* ordered PbSnSeTe₀.₅S₀.₅ [Cm, #8], uniaxial strain ∥ [010]: +0.8%: r2SCAN meta-GGA mean atomic volume 29.4 Å3/atom
* SnS₂ [Pna2₁, #33]: r2SCAN meta-GGA mean atomic volume 28.5 Å3/atom
* Mg₂ZnO₃ [I4/mmm, #139], uniaxial strain ∥ [110]: +1.2%: PET-MAD-S 1.6 (machine-learned potential) mean atomic volume 9.5 Å3/atom
* MgLaCo2P2 [P-3m1]: HSE06 hybrid DFT mean atomic volume 15.4 Å3/atom